Calculated properties

Q: What does PET-OMat-S (machine-learned potential) give for Co3InPbS2 in R-3m?
A: The enthalpy of formation is -0.3 eV atom⁻¹.